CaZrZn intermetallic in I4/mmm, No. 139
functional: DFT (r2SCAN)
real permittivity ε′ at 633 nm: -6.7
imaginary dielectric function ε_2(633 nm): 19

Pd₄PtAu₇ intermetallic in P-3m1, No. 164
functional: DFT (r2SCAN)
real permittivity ε′ at 633 nm: -10
imaginary dielectric function ε_2(633 nm): 16